Calculated properties

DFT (PBEsol) gives Ag2GaAlS4 [Fmm2] a mass density of 4.400 g/cm³ and an average nearest-neighbor distance ⟨d_NN⟩ of 2.335 angstrom.
rev-vdW-DF2 gives B1 lead monosulfide a mass density of 7.497 g/cm³, an average nearest-neighbor distance ⟨d_NN⟩ of 2.981 angstrom, a lattice parameter a of 5.963 angstrom and a mean distance d_avg of the 3 nearest atoms from the Pb site of 2.981 angstrom. As measured, it has a density of 7.5 g/cm³ (cubic) and a = 5.936 Å (cubic, 299 K).
DFT (PBE) predicts that Al2TeO6 [P-421m] has a mass density of 4.956 g/cm³, an average nearest-neighbor distance ⟨d_NN⟩ of 1.889 angstrom, a lattice parameter a of 4.551 angstrom and a unit-cell parameter c of 8.983 angstrom.
DFT-LDA gives skutterudite rhodium triantimonide (+1.2% (001) biaxial strain) a mass density of 7.850 g/cm³, an average nearest-neighbor distance ⟨d_NN⟩ of 2.604 angstrom, a minimum first-shell coordination distance d_min of Sb of 2.592 angstrom, a distance from antimony to the furthest atom in its first coordination sphere of 2.987 angstrom and a (001) out-of-plane strain of -0.660 %. As measured, unstrained RhSb3 (skutterudite, Im-3) has a density of 7.9 g/cm³ (298 K, X-ray density).
PBE+D3(BJ) gives Ti4SSe7 [Pm] a mass density of 5.162 g/cm³, an average nearest-neighbor distance ⟨d_NN⟩ of 2.517 angstrom, a lattice parameter a of 5.944 angstrom, a lattice parameter b of 3.433 angstrom, a unit-cell parameter c of 12.24 angstrom and a conventional-cell β of 90.03 deg.
DFT (PBEsol) gives BaCaNb2O6 [Pmm2] a mass density of 5.809 g/cm³, an average nearest-neighbor distance ⟨d_NN⟩ of 2.152 angstrom, a lattice parameter a of 4.021 angstrom, a lattice parameter b of 5.698 angstrom, a unit-cell parameter c of 5.729 angstrom and a mean distance d_avg of the 6 nearest atoms from the Nb site of 2.018 angstrom.
r2SCAN meta-GGA predicts that titanium orthosilicate [F-43m] has a mass density of 1.887 g/cm³, an average nearest-neighbor distance ⟨d_NN⟩ of 1.649 angstrom, a lattice parameter a of 7.897 angstrom and a mean distance d_avg of the 4 nearest atoms from the Ti site of 1.801 angstrom.
DFT (PBEsol) gives Li2PtH4 [I4/mmm] a mass density of 5.549 g/cm³, an average nearest-neighbor distance ⟨d_NN⟩ of 1.805 angstrom, a lattice parameter a of 4.729 angstrom, a unit-cell parameter c of 5.702 angstrom and a mean distance d_avg of the 4 nearest atoms from the Pt site of 1.648 angstrom.
PBE+D3(BJ) predicts that TaMoS2Se2 [P3m1] has a mass density of 7.159 g/cm³, an average nearest-neighbor distance ⟨d_NN⟩ of 2.476 angstrom, a lattice parameter a of 3.290 angstrom, a unit-cell parameter c of 12.35 angstrom and a mean distance d_avg of the 6 nearest atoms from the Ta site of 2.516 angstrom.
r2SCAN meta-GGA gives NaZnCO3F [P-6m2] a mass density of 3.550 g/cm³, an average nearest-neighbor distance ⟨d_NN⟩ of 1.626 angstrom, a lattice parameter a of 4.875 angstrom, a unit-cell parameter c of 3.804 angstrom and a mean distance d_avg of the 9 nearest atoms from the Na site of 2.565 angstrom.
DFT-LDA predicts that germanium(II) fluoride [Fm-3m] has a mass density of 4.719 g/cm³, an average nearest-neighbor distance ⟨d_NN⟩ of 2.330 angstrom, a lattice parameter a of 5.380 angstrom and a mean distance d_avg of the 8 nearest atoms from the Ge site of 2.330 angstrom. As measured, GeF2 (orthorhombic, P212121) has a density of 3.64 g/cm³ (298 K).
DFT (PBE) gives K3Cd2Cl7 [I4/mmm] a mass density of 2.711 g/cm³, an average nearest-neighbor distance ⟨d_NN⟩ of 2.777 angstrom, a lattice parameter a of 5.279 angstrom, a unit-cell parameter c of 25.94 angstrom and a mean distance d_avg of the 6 nearest atoms from the Cd site of 2.632 angstrom.